Mn2O6V (P4_2/mnm) was studied in r²SCAN+U, where its magnetisation equals 0.95 T. Within r²SCAN+U, A-site-ordered BaMn2O6Pr is found to have a site moments without 4f moments (Mn) of 3.13 μB. NiSeO4 (C2/c) was studied in r²SCAN+U, where its bulk modulus equals 25 GPa. La4Sn3Zn (Pmm2) was studied in r2SCAN, where its plasma frequency equals 1.88 eV, its rms Fermi velocity equals 2.83 ×10⁵ m/s, its resistivity times mean free path equals 42.8 ×10⁻¹⁶ Ω m², its lowest plasma frequency equals 0.47 eV, its highest plasma frequency equals 2.85 eV and its resistivity times mean free path along best axis equals 19.8 ×10⁻¹⁶ Ω m².